Calculated properties

Ca2PtAuP2 [P-6m2] | HSE06 | V/N: 20.5 Å³/atom